First-principles data

When Zn₂MgCl₆ in C2/m, no. 12 (-1.5% (001) biaxial strain) is calculated with r2SCAN+rVV10, the strain energy E_s is 1.763 meV/atom and the mean in-plane stress (negative in compression) is -0.888 GPa. When Ag₃PS₄ in I4̄2m, no. 121 (-2% (001) biaxial strain) is calculated with r²SCAN, the strain energy E_s is 2.791 meV/atom and the mean in-plane stress (negative in compression) is -1.018 GPa. When Pd2Co3Ni2 in R3m (-2% biaxial strain in the (11-20) plane) is calculated with EAM (force field), the strain energy E_s is 8.658 meV/atom and the mean in-plane stress (negative in compression) is -5.665 GPa. When AlLaS₃ in R3̄c, no. 167 (ε_[11̄00] = +1.5%, uniaxial) is calculated with PET-MAD-S 1.6 (machine-learned potential), the strain energy E_s is 0.940 meV/atom and the uniaxial stress (tension positive) is 1.643 GPa. We ran GGA-PBEsol on In₆N₅As in P31m, no. 157 (ε_[112̄0] = -1.6%, uniaxial) and found that its strain energy E_s is 1.740 meV/atom and its uniaxial stress (tension positive) is -1.981 GPa. When CuTl₂Cl₂Br₂ in I4/mmm, no. 139 (+1% (110) biaxial strain) is calculated with MACE-MPA-0 (machine-learned potential), the strain energy E_s is 0.507 meV/atom and the mean in-plane stress (negative in compression) is 0.268 GPa. When Zn₅MgSe₂Te₄ in P3m1, no. 156 (-1.2% (0001) biaxial strain) is calculated with PET-OMat-S (machine-learned potential), the strain energy E_s is 2.280 meV/atom and the mean in-plane stress (negative in compression) is -1.088 GPa. We ran rVV10 on C₇H₅P in Pc, no. 7 (ε_[010] = -0.5%, uniaxial) and found that its strain energy E_s is 0.009 meV/atom and its uniaxial stress (tension positive) is -0.049 GPa. When zinc-blende AlAs in F-43m (-2% biaxial strain in the (001) plane) is calculated with GGA-PBEsol, the strain energy E_s is 6.504 meV/atom and the mean in-plane stress (negative in compression) is -2.292 GPa. We ran r²SCAN on BiNiRhSrSb in P4/nmm, no. 129 (shear strain of +2.25% between the [100] and [001] directions) (remark: doubtful) and found that its strain energy E_s is 1.074 meV/atom. When keatite (SiO₂) (ε_[110] = -1.5%, uniaxial) is calculated with PET-OMat-S (machine-learned potential), the strain energy E_s is 0.668 meV/atom and the uniaxial stress (tension positive) is -0.935 GPa. When AlSiSb in P3m1, no. 156 (+3% biaxial strain parallel to (112̄0), zero out-of-plane strain) is calculated with r²SCAN, the strain energy E_s is 22.11 meV/atom and the mean in-plane stress (negative in compression) is 4.199 GPa. We ran BEEF-vdW on beta-CdUO₄ (+2.4% strain along the [001] axis, no transverse cell relaxation) and found that its strain energy E_s is 7.243 meV/atom and its uniaxial stress (tension positive) is 6.564 GPa. We ran PET-OMAD-S (machine-learned potential) on BaSbAs2 in C2/m (+4.5% shear strain between [010] and [100]) and found that its strain energy E_s is 4.898 meV/atom and its shear stress is 1.209 GPa. When Sc₂Si₄O₁₁ in P1̄, no. 2 (ε_[100] = +0.8%, uniaxial) is calculated with r2SCAN+D3(BJ), the strain energy E_s is 0.320 meV/atom and the uniaxial stress (tension positive) is 1.084 GPa. We ran PET-OMat-S (machine-learned potential) on CuPdV₃ in I4mm, no. 107 (+3% (001) biaxial strain) and found that its strain energy E_s is 16.08 meV/atom and its mean in-plane stress (negative in compression) is 6.301 GPa. When PtCo₇ in Fm3̄m, no. 225 (+3% (001) biaxial strain) is calculated with GGA-PBEsol (remark: doubtful), the strain energy E_s is 16.77 meV/atom. When CdPb₄Te₅ in I4/mmm, no. 139 (+2% (001) biaxial strain) is calculated with r²SCAN, the strain energy E_s is 8.238 meV/atom and the mean in-plane stress (negative in compression) is 1.901 GPa. We ran GGA-PBEsol on CoIn8 in P-62m (+1.5% biaxial strain in the (0001) plane) (remark: doubtful) and found that its strain energy E_s is 2.338 meV/atom. When RbCsH₂ in P4/mmm, no. 123 (+2.4% biaxial strain parallel to (110), zero out-of-plane strain) is calculated with PBEsol+D3(BJ), the strain energy E_s is 3.498 meV/atom and the mean in-plane stress (negative in compression) is 0.955 GPa. When InZr₃N in Pm3̄m, no. 221 (-3% strain along the [001] axis, no transverse cell relaxation) is calculated with r²SCAN (remark: doubtful), the strain energy E_s is 6.370 meV/atom. When InTlCl₆ in C2, no. 5 (-3.6% biaxial strain parallel to (001), zero out-of-plane strain) is calculated with PET-OMat-S+D3(BJ) (machine-learned potential), the strain energy E_s is 12.31 meV/atom and the mean in-plane stress (negative in compression) is -2.145 GPa. When Ti₂Hf₄SiGe₃ in Amm2, no. 38 (ε_[100] = +1.2%, uniaxial) is calculated with MACE-MPA-0 (machine-learned potential), the strain energy E_s is 1.150 meV/atom and the uniaxial stress (tension positive) is 1.743 GPa. We ran PET-OMat-S (machine-learned potential) on AlNaSi in P4/nmm, no. 129 (+2% (001) biaxial strain) and found that its strain energy E_s is 4.615 meV/atom and its mean in-plane stress (negative in compression) is 1.706 GPa. We ran r²SCAN on chalcopyrite InAgS₂ (+2.25% biaxial strain parallel to (001), zero out-of-plane strain) and found that its strain energy E_s is 8.883 meV/atom and its mean in-plane stress (negative in compression) is 2.503 GPa. We ran mBEEF on L12 Pd₃Ti in Pm3̄m, no. 221 (-2.4% (111) biaxial strain) and found that its strain energy E_s is 23.70 meV/atom and its mean in-plane stress (negative in compression) is -11.20 GPa. We ran r²SCAN on BiSr₃O₆ in R3̄, no. 148 (ε_[0001] = -1%, uniaxial) and found that its strain energy E_s is 0.596 meV/atom and its uniaxial stress (tension positive) is -0.905 GPa. When Ca3Ti2O7 in Cmc21 (+0.75% biaxial strain in the (001) plane) is calculated with r²SCAN, the strain energy E_s is 1.064 meV/atom and the mean in-plane stress (negative in compression) is 2.054 GPa. When 21H-SiC in P3m1, no. 156 (+2% (0001) biaxial strain) is calculated with Vashishta (force field), the strain energy E_s is 10.98 meV/atom and the mean in-plane stress (negative in compression) is 8.188 GPa. We ran PET-OMat-S+D3(BJ) (machine-learned potential) on KAuCdS2 in P2/c (+1% uniaxial strain along [100], other dimensions held) and found that its strain energy E_s is 0.295 meV/atom and its uniaxial stress (tension positive) is 0.371 GPa. When Sn7S2Se2Te3 in R-3m (+2.4% biaxial strain in the (0001) plane) is calculated with PET-OMat-S (machine-learned potential), the strain energy E_s is 5.902 meV/atom and the mean in-plane stress (negative in compression) is 1.276 GPa. When cubic antiperovskite SnCa₃O (ε_[111] = -1.5%, uniaxial) is calculated with GGA-PBEsol, the strain energy E_s is 2.042 meV/atom and the uniaxial stress (tension positive) is -1.933 GPa.